{"compound": "Al3N4Y", "space_group": "Cm", "system": "point defect Zn_Y, alloy with ordered site occupancies", "method": "DD-RSH-CAM", "shortest Zn–N separation, defect charge +1 [Å]": 1.94, "Zn dopant offset from the lattice site at q = +1 [Å]": 0.48, "shortest Zn–N separation, defect charge 0 [Å]": 2.01, "Zn dopant offset from the lattice site at q = 0 [Å]": 0.18, "shortest Zn–N separation, defect charge -1 [Å]": 2.01, "Zn dopant offset from the lattice site at q = -1 [Å]": 0.05}